When Hg1 Pt1 Si1 [F4̄3m] is calculated with AM05, the electronic density of states near the Fermi level (within about 0.2 eV) is 0.481 states/eV per atom and the ⟨v_F⟩ is 8.321 10⁵ m/s.

We ran r2SCAN+D3(BJ) on P2 Sb1 [P2₁/m] and found that its electronic density of states near the Fermi level (within about 0.2 eV) is 0.359 states/eV per atom.

When Hf1 Pd1 Se4 [P2/m] is calculated with rev-vdW-DF2, the electronic density of states near the Fermi level (within about 0.2 eV) is 0.263 states/eV per atom.

We ran DFT (r2SCAN) on NbMoN2 [P-3m1] (at 5 GPa) and found that its electronic density of states near the Fermi level (within about 0.2 eV) is 0.365 states/eV per atom.

We ran DFT (PBEsol) on nickeline (NiAs) (-3% biaxial strain parallel to (0001), zero out-of-plane strain) and found that its electronic density of states near the Fermi level (within about 0.2 eV) is 0.466 states/eV per atom, its strain energy per atom is 30.49 meV/atom and its avg. in-plane stress (+ = tension) is -12.49 GPa.

When Si2 Ti1 Zr1 [Cmmm] is calculated with DFT (PBE), the electronic density of states near the Fermi level (within about 0.2 eV) is 0.562 states/eV per atom.

When ZrGa2-type TiAl₂ (+5.4% shear, axes [010] and [100]) is calculated with DFT (PBE), the electronic density of states near the Fermi level (within about 0.2 eV) is 0.441 states/eV per atom, the strain energy per atom is 11.78 meV/atom and the shear stress is 4.387 GPa.

When BaTl2 [P63/mmc] (+0.5% biaxial strain in the (0001) plane) is calculated with DFT (PBE) (remark: doubtful), the electronic density of states near the Fermi level (within about 0.2 eV) is 0.179 states/eV per atom.

When L1₁-ordered PtCu (under an applied pressure of 12 GPa) is calculated with DFT (LDA), the electronic density of states near the Fermi level (within about 0.2 eV) is 0.396 states/eV per atom, the ⟨v_F⟩ is 7.821 10⁵ m/s, the direction-averaged ω_p is 7.367 eV, the ħω_p,ab is 8.242 eV, the intraband plasma energy for polarisation parallel to the c axis is 5.195 eV and the (ρλ)_avg over directions is 7.747 10⁻¹⁶ Ω m².

We ran DFT (PBEsol) on Bi1 Ge1 In1 Se4 [I4̄m2] and found that its electronic density of states near the Fermi level (within about 0.2 eV) is 0.212 states/eV per atom.

We ran DFT (r2SCAN) on Bi2 Ge1 Hg1 [P3m1] and found that its electronic density of states near the Fermi level (within about 0.2 eV) is 0.440 states/eV per atom and its ⟨v_F⟩ is 4.303 10⁵ m/s.

We ran MS2 on Ge1 Sn1 [P6₃/mmc] and found that its electronic density of states near the Fermi level (within about 0.2 eV) is 0.488 states/eV per atom.

We ran LAK on Mo3 Sn1 [Pm3̄n] (in the Nb₃Sn lattice) and found that its electronic density of states near the Fermi level (within about 0.2 eV) is 0.665 states/eV per atom.

When W4MoN5 [P-6m2] (+1% biaxial strain in the (0001) plane) is calculated with DFT (PBEsol), the electronic density of states near the Fermi level (within about 0.2 eV) is 0.532 states/eV per atom, the strain energy per atom is 3.768 meV/atom and the avg. in-plane stress (+ = tension) is 6.454 GPa.

We ran DFT (r2SCAN) on Cd4 Ga1 Ni5 [P4/m] and found that its electronic density of states near the Fermi level (within about 0.2 eV) is 0.523 states/eV per atom.

We ran DFT (r2SCAN) on B2 MgAu and found that its electronic density of states near the Fermi level (within about 0.2 eV) is 0.268 states/eV per atom and its ⟨v_F⟩ is 14.07 10⁵ m/s.

We ran PBE+rVV10L on Sn4SiGe3 [P3m1] (+3% biaxial strain in the (0001) plane) and found that its electronic density of states near the Fermi level (within about 0.2 eV) is 0.104 states/eV per atom.

When C1 Ni6 Si2 [P6̄2m] is calculated with WC, the electronic density of states near the Fermi level (within about 0.2 eV) is 0.288 states/eV per atom.

When Re1 S1 Se3 W1 [P3m1] is calculated with PBE+D3(BJ), the electronic density of states near the Fermi level (within about 0.2 eV) is 0.579 states/eV per atom, the spin polarisation near the Fermi level is 12.04 % and the largest single-site spin moment (m_max) is 0.274 μ_B.

When Bi1 In1 Ni2 [Pmn2₁] is calculated with DFT (PBE), the electronic density of states near the Fermi level (within about 0.2 eV) is 0.594 states/eV per atom.

We ran rev-vdW-DF2 on As5 B4 In1 [R3m] and found that its electronic density of states near the Fermi level (within about 0.2 eV) is 0.207 states/eV per atom.

When Nb2S5 [I4/mmm] (at 4 GPa) is calculated with SCAN, the electronic density of states near the Fermi level (within about 0.2 eV) is 0.373 states/eV per atom.

We ran DFT (PBEsol) on Ni1 Pd2 Pt1 Si4 [Pm] (+1% [100] uniaxial strain) and found that its electronic density of states near the Fermi level (within about 0.2 eV) is 0.283 states/eV per atom, its strain energy per atom is 0.890 meV/atom and its axial stress under uniaxial loading (tensile positive) is 1.821 GPa.

When Mo1 Si1 V1 [P6̄2m] (under an applied pressure of 3 GPa) is calculated with vdW-DF-cx, the electronic density of states near the Fermi level (within about 0.2 eV) is 0.495 states/eV per atom.